Computed values

one-shot HSE06 on r2SCAN+rVV10 orbitals and geometries run on a free-standing (010) film of 7 cation layers cut from polar orthorhombic (Pca21) HfO2, polar axis c, bare (remark: not checked against measurements; the k-mesh can miss a band edge) finished: electron affinity Eea of the termination with the higher vacuum energy, using the bulk conduction band edge = 2.29 eV, electron affinity from the bulk CBM at the surface with the lower vacuum level = 2.08 eV
one-shot HSE06 on r2SCAN+rVV10 orbitals and geometries run on substrate-free Hf0.5Zr0.5O2 film 6 cation layers thick, cut parallel to the (110) plane of the tetragonal P42/nmc crystal, indexed on a 3.6 × 3.6 × 5.2 Å cell, Hf and Zr in alternate planes, at +1.5% biaxial strain, bare, held to its symmetry (remark: not checked against measurements; keeps its phase only while its symmetry is held; the k-mesh can miss a band edge) finished: Eea relative to the bulk conduction-band edge (mean of both sides) = 2.74 eV
one-shot HSE06 on r2SCAN+rVV10 orbitals and geometries run on vacuum-separated ZrO2 (211) slab containing 2 cation planes and constructed from the antipolar orthorhombic structure (space group Pbca), bare slab, Miller indices for a 10.1 × 5.3 × 5.1 Å cell (remark: not checked against measurements; it may have no barrier to the lower form; only metastable; the k-mesh can miss a band edge) finished: Eea relative to the bulk conduction-band edge (mean of both sides) = 2.52 eV